crystal & system & method & remark & result \\
\hline
free-standing (100) slab of polar orthorhombic (Pca21) HfO2 with 6 cation layers & magnesium substituted for hafnium in the second cation layer, 1 Mg and 1 oxygen vacancy per 51 Å² (1×2) cell, bare surfaces, polar axis along c & r2SCAN+rVV10 & not checked against measurements; the k-mesh can miss a band edge & depth of the valence band maximum below the vacuum level of the face near the dopants 7.89 eV; ionization energy at the surface far from the dopants 7.67 eV; E_vac − E_CBM at the surface near the dopants 3.58 eV; χ (surface far from the dopants) 3.36 eV; calculated band gap (counting any surface states) 4.31 eV \\
freestanding ZrO2 membrane with (101) faces and 6 cation layers, derived from the tetragonal P42/nmc polymorph & indexed on a 3.6 × 3.6 × 5.2 Å cell, with 2 H2O taken up on each face, doped with 2 N for O and 1 O vacancy per 45 Å² cell, dopants in the outermost cation layer & one-shot HSE06 on r2SCAN+rVV10 orbitals and geometries & not checked against measurements; sensitive to the arrangement of H; the k-mesh can miss a band edge & depth of the valence band maximum below the vacuum level of the face near the dopants 6.18 eV; ionization energy at the surface far from the dopants 6.47 eV; E_vac − E_CBM at the surface near the dopants 1.52 eV; χ (surface far from the dopants) 1.81 eV; calculated band gap (counting any surface states) 4.66 eV \\
freestanding Hf0.5Zr0.5O2 membrane with (112) faces and 8 cation layers, derived from the tetragonal P42/nmc polymorph & orientation given in the axes of a 3.6 × 3.6 × 5.2 Å cell, Hf planes alternating with Zr planes, 2 H2O per surface, in-plane cell area 37 Å² & r2SCAN+rVV10 & not checked against measurements; it may have no barrier to the lower form; sensitive to the arrangement of H; only metastable; the k-mesh can miss a band edge & ionization energy (IE) on the side with the higher vacuum energy 6.29 eV; ionization energy of the surface with the lower vacuum level 5.84 eV; electron affinity Eea of the termination with the higher vacuum energy 1.99 eV; electron affinity (EA) on the lower-vacuum-level side 1.54 eV \\
freestanding (110)-oriented rutile GeO2 (P42/mnm) film 4 cation layers thick & (2×1) surface cell of 36 Å², 2 HCl adsorbed per side & one-shot HSE06 on r2SCAN+rVV10 orbitals and geometries & not checked against measurements; sensitive to the arrangement of H; the k-mesh can miss a band edge & ionization energy averaged over both surfaces 6.96 eV; Eea averaged over the two sides 4.83 eV; calculated band gap (counting any surface states) 2.12 eV \\
a free-standing (111) film of 6 cation layers cut from polar orthorhombic (Pca21) ZrO2 & polar axis c, with 1 × (OH⁻ added on the positive face and H⁺ added on the negative face), doped with 1 Ge for Zr per 46 Å² cell, dopants in the outermost cation layer at the polarization's positive face & r2SCAN+rVV10 & not checked against measurements; sensitive to the arrangement of H; the k-mesh can miss a band edge & ionization energy I at the face with positive polarization charge 6.47 eV; IE of the P⁻ face 6.31 eV; χ (P⁺ surface) 2.41 eV; E_vac − E_CBM at the negative polar face 2.25 eV; calculated band gap (counting any surface states) 4.06 eV \\
a free-standing (111) film of 5 cation layers cut from cubic P-43m HfO2 & with 4 H2O taken up on each face per 44 Å² cell & one-shot HSE06 on r2SCAN+rVV10 orbitals and geometries & not checked against measurements; the film left that phase as it relaxed, and what it became depends on the search; some molecules are loosely bound and turn easily; sensitive to the arrangement of H; the k-mesh can miss a band edge & ionization energy (IE) on the side with the higher vacuum energy 8.49 eV; ionization energy of the surface with the lower vacuum level 5.07 eV; electron affinity Eea of the termination with the higher vacuum energy 4.37 eV; electron affinity (EA) on the lower-vacuum-level side 0.96 eV; calculated band gap (counting any surface states) 4.11 eV \\
isolated slab with 6 metal-atom layers built from bulk P21/c ZrO2 in the (-111) orientation & no adsorbates, 1 Nb substituting for Zr and 1 N substituting for O per 44 Å² supercell, dopants in the second cation plane & one-shot HSE06 on r2SCAN+rVV10 orbitals and geometries & not checked against measurements; the k-mesh can miss a band edge & depth of the valence band maximum below the vacuum level of the face near the dopants 7.55 eV; ionization energy at the surface far from the dopants 7.42 eV; E_vac − E_CBM at the surface near the dopants 2.93 eV; χ (surface far from the dopants) 2.79 eV; calculated band gap (counting any surface states) 4.62 eV \\
a free-standing (101) film of 6 cation layers cut from rutile (P42/mnm) TiO2 & 2×1 cell, with 1 × (3 O replaced by 2 N) on each face per 50 Å² cell & r2SCAN+rVV10 & not checked against measurements; the k-mesh can miss a band edge & ionization energy averaged over both surfaces 7.37 eV; Eea averaged over the two sides 5.04 eV; calculated band gap (counting any surface states) 2.33 eV \\
a free-standing (101) film of 6 cation layers cut from tetragonal (P42/nmc) Hf0.5Zr0.5O2 & indexed on a 3.6 × 3.6 × 5.2 Å cell, Hf and Zr in alternate planes, with 2 H2O taken up on each face, doped with 2 La for Hf and 1 O vacancy per 45 Å² cell, dopants in the outermost cation layer at the face with the higher vacuum level before doping & r2SCAN+rVV10 & not checked against measurements; includes a lasting rearrangement of the host; sensitive to the arrangement of H; the k-mesh can miss a band edge & vacuum level minus VBM at the face whose vacuum level was higher before doping 5.95 eV; IP at the lower-vacuum-level face (pre-doping) 6.57 eV; electron affinity at the face with the higher vacuum level before doping 1.45 eV; EA, face with the lower undoped vacuum level 2.07 eV; calculated band gap (counting any surface states) 4.50 eV \\
isolated slab with 6 metal-atom layers built from bulk P21/c Hf0.5Zr0.5O2 in the (-111) orientation & Hf and Zr on alternating cation planes, unpassivated surfaces, 2 Nd_Hf and 1 V_O per 44 Å² supercell, dopants in the next-to-outermost cation layer & one-shot HSE06 on r2SCAN+rVV10 orbitals and geometries & not checked against measurements; includes a move of the O vacancy to the surface; the k-mesh can miss a band edge; 4f levels left out & depth of the valence band maximum below the vacuum level of the face near the dopants 7.41 eV; ionization energy at the surface far from the dopants 7.57 eV; E_vac − E_CBM at the surface near the dopants 2.16 eV; χ (surface far from the dopants) 2.32 eV; calculated band gap (counting any surface states) 5.25 eV \\
free-standing (100) slab of polar orthorhombic (Pca21) HfO2 with 6 cation layers & polar along c, 1×2 lateral cell, bare faces, 1 Y for Hf with 1 H at interstitial sites per 51 Å², at the outermost cation layer & one-shot HSE06 on r2SCAN+rVV10 orbitals and geometries & not checked against measurements; the doped film is only metastable; the k-mesh can miss a band edge & depth of the valence band maximum below the vacuum level of the face near the dopants 7.11 eV; ionization energy at the surface far from the dopants 8.45 eV; E_vac − E_CBM at the surface near the dopants 1.56 eV; χ (surface far from the dopants) 2.90 eV; calculated band gap (counting any surface states) 5.55 eV \\
freestanding (110)-oriented rutile TiO2 (P42/mnm) film 6 cation layers thick & p(2×1), clean surfaces, 1 substitutional Be at Ti sites with 1 O vacancy per 38 Å² cell, dopants in the middle of the film & one-shot HSE06 on r2SCAN+rVV10 orbitals and geometries & not checked against measurements; the k-mesh can miss a band edge & ionization energy (IE) on the side with the higher vacuum energy 8.49 eV; ionization energy of the surface with the lower vacuum level 8.39 eV \\
free-standing 4-cation-layer (0001) slab of hexagonal P-3m1 La2O3 & indexed on a 3.9 × 3.9 × 6.1 Å cell, 2×2 supercell, 3 O per face replaced by NH, per 53 Å² cell & HSE06 on r2SCAN+rVV10 geometries & not checked against measurements; sensitive to the arrangement of H; the k-mesh can miss a band edge & ionization energy averaged over both surfaces 5.20 eV; Eea averaged over the two sides 0.93 eV; calculated band gap (counting any surface states) 4.26 eV \\